Simulation summary

GaAs, Ga-site Sn neighboring As-site O (SnGa–OAs), charge 0, atom: As with 3 Ga at 2.43 to 2.44 Å and 1 Sn at 2.67 Å, 2.7 Å from the defect
functional: PBEsol ΔSCF on r2SCAN geometries
remark: such values missed their lab check; one k-point can split like atoms by about 0.3 eV
As 3d BE shift vs. pristine crystal: -0.14 eV